When Pm-3m Ca3SnO(110) on R-3m KErS2(10-14) is calculated with r²SCAN+rVV10, the separation work is 0.57 J/m^2, the smallest cross-interface atomic separation is 2.70 Å and the dipole-induced potential shift at the interface is 0.05 eV.
We ran r²SCAN+rVV10 on InSe(0001) [P-6m2] with a cubic NdSe(100) overlayer (remark: this method failed a lab check: work of separation) and found that its separation work is 0.91 J/m^2.
We ran r²SCAN+rVV10 on rutile CoF2(100) with an orthorhombic BaTiO3(010) overlayer and found that its separation work is 1.72 J/m^2, its smallest cross-interface atomic separation is 1.92 Å and its dipole-induced potential shift at the interface is -1.30 eV.
We ran r²SCAN+rVV10 on cubic antiperovskite Ca3PN(100) with an orthorhombic InI(010) overlayer and found that its separation work is 0.96 J/m^2, its smallest cross-interface atomic separation is 2.15 Å and its dipole-induced potential shift at the interface is 1.29 eV.
We ran r²SCAN+rVV10 on hexagonal Nb3Se4(10-10) with a tetragonal Mo5Si3(101) overlayer and found that its separation work is 2.23 J/m^2, its smallest cross-interface atomic separation is 2.46 Å and its ΔΦ (film relative to the substrate) is 0.61 eV.
We ran r²SCAN+rVV10 on Pb(111) on B-ended Ta2B(001) (CuAl2 structure) and found that its ideal work of separation (W_sep) is 1.62 J/m^2, its W_ad (capped at 2γ_metal) is 0.93 J/m^2, its equilibrium wetting angle θ_eq is 0 degrees and its metal–substrate distance is 2.15 Å.
We ran r²SCAN+rVV10 on 2L-GaGeSe (remark: this method failed a lab check: work of separation) and found that its interfacial work of separation is 0.252 J/m^2.
We ran r²SCAN+rVV10 on cubic SrTiO3(100) with a monoclinic NbSb2(001) overlayer (remark: this method failed a lab check: work of separation) and found that its separation work is 1.95 J/m^2.
When antiperovskite Na3OCl(100) with a rhombohedral BaSiF6(10-10) overlayer is calculated with r²SCAN+rVV10, the separation work is 0.43 J/m^2, the smallest cross-interface atomic separation is 2.25 Å and the dipole-induced potential shift at the interface is 0.87 eV.
We ran r²SCAN+rVV10 on orthorhombic Ca2Si(001) with a tetragonal CoSn2(110) overlayer (remark: this method failed a lab check: work of separation) and found that its separation work is 1.62 J/m^2.
We ran r²SCAN+rVV10 on I41/amd Sn(100) on Fddd BaAu2P4(011) (remark: this method failed a lab check: work of separation) and found that its separation work is 1.01 J/m^2.
We ran r²SCAN+rVV10 on Na(110) on BeAl2O4(100) (olivine structure) (remark: this method failed a lab check: a work of adhesion's change between two substrates) and found that its ideal work of separation (W_sep) is 1.35 J/m^2, its W_ad (capped at 2γ_metal) is 0.53 J/m^2 and its equilibrium wetting angle θ_eq is 0 degrees.
When cubic ScAl3(110) with a L21 Co2FeSi(110) overlayer is calculated with r²SCAN+rVV10, the separation work is 3.47 J/m^2, the smallest cross-interface atomic separation is 2.39 Å and the ΔΦ (film relative to the substrate) is 0.72 eV.
We ran r²SCAN+rVV10 on ferroelectric orthorhombic ZrO2(100) with a cubic Lu2Ti2O7(100) overlayer and found that its separation work is 2.05 J/m^2, its smallest cross-interface atomic separation is 1.99 Å and its dipole-induced potential shift at the interface is -0.18 eV.
When cubic InAs(110) with a chalcopyrite AgGaTe2(110) overlayer is calculated with r²SCAN+rVV10, the separation work is 1.01 J/m^2, the min. cross-interface atomic distance is 2.44 Å and the dipole-induced energy shift at the interface is 0.10 eV.
When β-In2S3(001) with a cubic LuMg(100) overlayer is calculated with r²SCAN+rVV10 (remark: this method failed a lab check: work of separation), the separation work is 3.23 J/m^2.